Simulation summary

At the GGA-PBEsol level, Ca2RuGa3 (P6_3/mmc, No. 194) shows a B0 of 76 GPa.

According to DFT-LDA, NiCu3 (R-3m) has a N(E) within ~0.4 eV of EF of 0.634 states/eV per atom.

At the r²SCAN level, the (001) face of FeNb2O6 (C2/m, No. 12) (6.0 Å film) shows a maximum atom-resolved spin moment of 3.436 Bohr magnetons.

According to r2SCAN+SOC, the (010) face of SrAgAl2Si (Imm2, No. 44) (4.4 Å film) has a calculated bandgap of 0.00 eV.